* CoNiSi4 [No. 166], -0.8% biaxial strain parallel to (11-20): GFN1-xTB (tight binding) ΔE vs. the undeformed cell 0.959 meV atom⁻¹, mean in-plane stress σ∥ (positive = tensile) -1.387 GPa